Computed values

We ran r2SCAN on an O atom (bonded to 1 Ga and 2 Zn; 3.93 Å from the defect) at interstitial H (charge +1; as a hydroxyl; nearest metals Zn at 2.3 Å, Zn at 2.3 Å, Zn at 2.5 Å, In at 2.6 Å and Ga at 2.9 Å) in InGaZnO₄ in the amorphous state (remark: not checked against measurements; a learned potential made the glass; without the cell's charged background, about 0.2 eV higher per unit of positive charge; with the core hole its sign may differ) and found that its initial-state oxygen 1s core-electron binding energy minus its mean value in the film without defects is 0.55 eV and its initial-state O 1s core-level shift (CLS) from the same atom's binding energy in the pristine structure is 0.18 eV.